{"compound": "D8m pentatungsten trisilicide", "method": "DFT (r2SCAN)", "average second-order on-site IFC of W atoms [N/m]": 249, "average second-order on-site IFC of Si atoms [N/m]": 224}